{"compound": "La2Zr2O7 pyrochlore", "system": "ruthenium dopant on a zirconium site, 1 out of 8", "method": "DFT (PBEsol)", "total spin moment per cell [μB]": 2, "largest on-site spin moment [μB]": 1.274}
{"compound": "β-Y2Si2O7", "system": "tungsten dopant on an yttrium site, 1 out of 6", "method": "WC", "total spin moment per cell [μB]": 3, "largest on-site spin moment [μB]": 1.398}
{"compound": "Ba2Hf3O8", "space_group": "C2/m, #12", "system": "phosphorus dopant on an oxygen site (site 1 of 3), 1 out of 16", "method": "PBEsol+SOC", "total spin moment per cell [μB]": 0.998, "largest on-site spin moment [μB]": 0.311, "maximum absolute site-resolved orbital moment m_orb [μB]": 0.004}
{"compound": "alpha-V2O5", "space_group": "Pmmn, #59", "system": "iron dopant on a vanadium site, 1 out of 8", "method": "DFT (PBEsol)", "remark": "doubtful: the cell isn't fully relaxed", "total spin moment per cell [μB]": 3, "largest on-site spin moment [μB]": 1.783}
{"compound": "Ga2Al2P3As", "space_group": "P3m1, #156", "system": "neutral missing aluminum atom (next to 4 P), periodic cell with 32 atoms", "method": "PBEsol+SOC", "remark": "doubtful: the moment doesn't fit the electron count, so bands are partly filled on this k-mesh", "total spin moment per cell [μB]": 1.101, "largest on-site spin moment [μB]": 0.230, "maximum absolute site-resolved orbital moment m_orb [μB]": 0.004}
{"compound": "Ag2CdZn3Ga2S8", "space_group": "P1", "system": "Cl substituting for S (site 2 of 8), 1 in 16", "method": "DFT (PBEsol)", "total spin moment per cell [μB]": 0.926, "largest on-site spin moment [μB]": 0.213}
{"compound": "2H-YCuO2", "space_group": "P6_3/mmc, #194", "system": "silicon dopant on a copper site, 1 out of 8", "method": "DFT (PBEsol)", "remark": "doubtful", "total spin moment per cell [μB]": 0.498, "largest on-site spin moment [μB]": 0.044}
{"compound": "CaAsSe3", "space_group": "P1", "system": "S substituting for As (site 1 of 2), 1 in 6", "method": "DFT (PBEsol)", "remark": "doubtful: the moment doesn't fit the electron count, so bands are partly filled on this k-mesh", "total spin moment per cell [μB]": 0.663, "largest on-site spin moment [μB]": 0.143}
{"compound": "Sr3V2O8", "space_group": "R-3m", "system": "As substituting for O (2-fold site), 1 in 16", "method": "hybrid DFT (HSE06)", "total spin moment per cell [μB]": 1, "largest on-site spin moment [μB]": 0.391}
{"compound": "antifluorite Mg2Ge", "system": "gold dopant on a magnesium site, 1 out of 16", "method": "hybrid DFT (HSE06)", "remark": "doubtful", "total spin moment per cell [μB]": 0.250, "largest on-site spin moment [μB]": 0.023}
{"compound": "bixbyite Mn2O3", "space_group": "Ia-3, #206", "system": "neutral missing oxygen atom, periodic cell with 40 atoms", "method": "r²SCAN+rVV10", "total spin moment per cell [μB]": 64, "largest on-site spin moment [μB]": 3.738}
{"compound": "K2TiAs2", "space_group": "Ibam, #72", "system": "niobium dopant on a titanium site, 1 out of 6", "method": "DFT (PBEsol)", "total spin moment per cell [μB]": 0.998, "largest on-site spin moment [μB]": 0.281}
{"compound": "scheelite-type CaMoO4", "space_group": "I4_1/a, #88", "system": "iridium dopant on a calcium site, 1 out of 8", "method": "DFT (PBEsol)", "total spin moment per cell [μB]": 3, "largest on-site spin moment [μB]": 1.939}
{"compound": "alpha-Co", "space_group": "P6_3/mmc, #194", "system": "beryllium at a substitutional site, 1 out of 36", "method": "DFT (PBEsol)", "remark": "doubtful", "total spin moment per cell [μB]": 54.64}
{"compound": "Zn2AlNO2", "space_group": "Cmc2_1, #36", "system": "lead dopant on an aluminum site, 1 out of 6", "method": "r²SCAN+rVV10", "total spin moment per cell [μB]": 0.926, "largest on-site spin moment [μB]": 0.203}
{"compound": "LiInW2O8", "space_group": "C2/c, #15", "system": "phosphorus dopant on an oxygen site (site 4 of 4), 1 out of 32", "method": "DFT (r2SCAN)", "total spin moment per cell [μB]": 1, "largest on-site spin moment [μB]": 0.443}